Within PBE0@PBE, a (0001)-oriented surface of aluminum sulfide (Al2S3) in R-3c, no. 167 (5.4 Å thick) is found to have an electron affinity of 3.30 eV. Within PBE+D3(BJ), a 2D slab of ordered GaTe0.5Se0.5 in R3m, no. 160 (layer count 2) is found to have a cleavage energy E_cl of 0.33 J/m^2. CdSnGe2Te2 in R3m, no. 160 was studied in PBE+D3(BJ), where its unit-cell parameter a equals 4.190 Å and its c equals 35.64 Å. Li4Fe4P2SbAs in I4mm, no. 107 was studied in PBEsol, where its magnetization M equals 0.08 μ_B/atom. A neutral H interstitial in Li2TaNbO6 in R3 (40-atom cell, from the pure elements) was studied in PBE, where its energy of formation equals 1.45 eV. A (110)-oriented surface of argutite (GeO2) (9.4 Å thick) was studied in r2SCAN, where its surface energy σ equals 1.27 J/m^2. Within PBEsol, Zr4Nb2SiCN4 in Cm (remark: doubtful: the cell and its end members may not have kept one structure) is found to have an energy relative to the composition-weighted average of Zr2NbCN2 and Zr2NbSiN2 in their Cm forms of 48.07 meV per atom. Within PBE, a (110)-oriented surface of MoGeSi in I4mm, no. 107 (4.6 Å thick) is found to have an electron work function of 4.24 eV.